Computed values

At the DFT (r2SCAN) level, Sc2GaTe (C2/m) shows a V/N of 24 A^3/atom.

According to DD-RSH-CAM with spin-orbit coupling, BaLaAgSe3 (Cmcm, orthorhombic) has a theoretical bandgap of 2.4 eV.

At the hybrid DFT (HSE06) level, Zn2SiS4 (I-42m) shows a theoretical bandgap of 4.1 eV.

According to r²SCAN with independent particles and HSE06's gap, at long wavelengths, MgAl2O4 spinel (Fd-3m) (gap: HSE06, wavelength: 589, thickness: 500) has an index of refraction n(λ → ∞) at the independent-particle level of 1.67 and a static birefringence Δn (IPA) of 0.000. Experimentally, it has a refractive index of 1.72 (mean index).

At the HSE06 with spin-orbit coupling where it matters, at 300 K level, GaAl7N8 (Cm) shows an n-type DOS effective mass md* at the HSE06 level of 0.30 m0.

According to the study of adsorption in HSE06 (starting from r²SCAN's structures), the (010) surface plane of ordered In0.5Ga1.5O3 (P-1, triclinic) has an E_ads of OH (HSE06) of 2.45 eV.

According to DFT (LDA), Ti4Rh4SnSb3 (P-43m) (compare: mixture) has a V_LDA of 18.26 A^3/atom and an E_form calculated within the LDA of -0.781 eV per atom.

At the a fit to the RPA's screening (on r²SCAN's bands) level, wurtzite CdS shows an inverse screening length μ of 1.22 Å⁻¹.